First-principles data

- orthorhombic KNaLi2Te2 (#51), 1 + 1 superlattice: DFT-PBEsol avg. distance from Na to its 9 NNs 3.412 angstrom